Simulation summary

[AM05] CsScS2 in R-3m, no. 166, neutral Sc self-interstitial, 28-atom host supercell (remark: doubtful: the moment doesn't fit the electron count, so bands are partly filled on this k-mesh): net spin moment of the cell = 1.529 μB, largest spin moment on one atom = 0.288 μB
[DD-r²SCANH] Cu2MnZrS4 in Fmm2, no. 42, Fe atom occupying a Mn lattice site, substitution level 1/4: net spin moment of the cell = 1 μB, largest spin moment on one atom = 4.225 μB
[r²SCAN+D3(BJ)] HfSn3S3Se5 in P3m1, no. 156, Cl atom occupying a S lattice site (site 3 of 3), substitution level 1/9 (remark: doubtful: the moment doesn't fit the electron count, so bands are partly filled on this k-mesh): net spin moment of the cell = 0.512 μB, largest spin moment on one atom = 0.040 μB
[WC] GaAl2P3 in P63mc, no. 186, neutral P vacancy defect (next to 4 Al), 36-atom host supercell (remark: doubtful): net spin moment of the cell = 0.243 μB, largest spin moment on one atom = 0.016 μB
[PBEsol] Ca6TiO8 in Fm-3m, no. 225, neutral antisite Ti on the Ca sublattice, 30-atom host supercell: net spin moment of the cell = 1.999 μB, largest spin moment on one atom = 1.140 μB
[HSE06] Mg2ZnSn5O8 in Pmm2, no. 25, In atom occupying a Mg lattice site (site 2 of 2), substitution level 1/4 (remark: doubtful): net spin moment of the cell = 0.250 μB, largest spin moment on one atom = 0.025 μB
[HISS] MgV4O10 in Amm2, no. 38, W atom occupying a vanadium lattice site (9-fold site), substitution level 1/12: net spin moment of the cell = 7 μB, largest spin moment on one atom = 0.775 μB
[r²SCAN+D3(BJ)] MoSSe in P3m1, no. 156, Bi atom occupying a Se lattice site (site 3 of 3), substitution level 1/12 (remark: doubtful: the moment doesn't fit the electron count, so bands are partly filled on this k-mesh): net spin moment of the cell = 0.875 μB, largest spin moment on one atom = 0.124 μB
[rVV10] H2HgNCl in Pmma, neutral N interstitial, 40-atom cell: net spin moment of the cell = 1 μB, largest spin moment on one atom = 0.166 μB
[r²SCAN+rVV10] spinel MnO2, neutral Mn vacancy defect, 24-atom host supercell (remark: not the ground state): net spin moment of the cell = 17 μB, largest spin moment on one atom = 2.656 μB
[SOGGA] YAlO3 perovskite, H atom occupying an O lattice site (5-fold site), 8.33% H substitution: net spin moment of the cell = 0.999 μB, largest spin moment on one atom = 0.220 μB
[HSE12] Ba2FeNbO6 in P4/mmm, no. 123, Ta atom occupying a Nb lattice site, substitution level 1/4 (remark: not the ground state): net spin moment of the cell = 20 μB, largest spin moment on one atom = 4.245 μB
[PBEsol] Tl3TaS3Se in R3m, no. 160, Cd atom occupying a Tl lattice site, substitution level 1/12: net spin moment of the cell = 0.983 μB, largest spin moment on one atom = 0.227 μB
[LDA] VMoF6 in R-3, no. 148, neutral vanadium vacancy defect, 32-atom host supercell: net spin moment of the cell = 8.917 μB, largest spin moment on one atom = 2.295 μB
[HSE06] In3AlAs4 in Cm, no. 8, Fe atom occupying an Al lattice site (site 2 of 2), substitution level 1/6: net spin moment of the cell = 5 μB, largest spin moment on one atom = 3.857 μB
[mTASK] Ag2Te3Mo3O16 in C2, no. 5, neutral Te self-interstitial, 24-atom host supercell (remark: doubtful: a missing or small moment may come from starting with too little spin, or none): net spin moment of the cell = 0.000 μB, largest spin moment on one atom = 0.055 μB